Computed values

r2SCAN meta-GGA gives the SnNb6Sb (211) surface (Pm-3) a surface formation energy of 2.01 J/m2.